formula  space group  method  ΔE_mix vs. I41/amd TiO2 and I41/amd SnO2 [meV/atom]
Ti3SnO8  C222  rigid-ion Morse (force field)  5.001